DFT results

## ordered Cd$_{0.5}$Hg$_{0.5}$Te(11$\bar{2}$0) surface [R3m, no. 160], 9.2 Å slab
PBE+D3(BJ) results
E$_{vac}$ − E$_{VBM}$: 5.0 eV

## Al2CS [R-3m]
PBE+D4 results
remark: doubtful: it includes the strain energy of another functional's geometry
formation energy per atom: -0.5 eV per atom